Simulation summary

crystal	space group	theory	N(E) within ~0.2 eV of EF [states/eV per atom]
AlGa₄N₂As₃	R3m	DFT (PBEsol)	0.076